Task: estimate the HSE06, with a core hole and no reference result for hexagonal La2O3 (element: O).
Answer: site-averaged oxygen 1s XPS binding energy by the HSE06 core-hole method 525.82 eV

Q: What does HSE06, with a core hole and no reference give for perovskite CaSnO3?
A: The site-averaged oxygen 1s XPS binding energy by the HSE06 core-hole method is 526.19 eV.